Computed values

When Fe2Co2Ge (R-3m) is calculated with G₀W₀@PBEsol, the τe at 2 eV (G₀W₀, PBEsol starting point) is 2.8 fs, the inelastic mean free path λ for electrons at 2 eV from one-shot GW with a PBEsol starting point is 1.8 nm, the inelastic mean free path λ for electrons at 5 eV from one-shot GW with a PBEsol starting point is 1.0 nm, the τh at 2 eV (G₀W₀, PBEsol starting point) is 3.9 fs, the hole inelastic mean free path at 2 eV (G0W0 on top of PBEsol) is 0.4 nm and the majority-to-minority electron IMFP ratio λ↑/λ↓ at 2 eV from G₀W₀ with a PBEsol starting point is 7.3.
We ran r2SCAN on YGa6 (P4/nbm) and found that its theoretical bandgap is 0.00 eV.
When Ti5CoSb2 (I4/mcm, tetragonal) is calculated with r2SCAN, the ΔHf is -0.47 eV/atom.
We ran r2SCAN+rVV10 on PbZrO4 (I4_1/a, tetragonal) and found that its V/N is 12.1 A^3/atom.